{"formula": "strained Si₀.₇₅Ge₀.₂₅(001)-(2×1):H, lattice-matched in plane to Si (−1.0%), with the reaction site excluded from the H coverage", "case": "reaction Ge2H6(g) → GeH3* + GeH3* (dissociative adsorption) at the two atoms of one dimer (bare Ge and bare Ge), 2.36 nm² cell", "xc": "r2SCAN+rVV10", "remark": "one random arrangement of the alloy; other bonds change too; the product isn't quite the equation's", "change in the product's energy relative to the separated reactants on including ZPE [eV]": -0.04}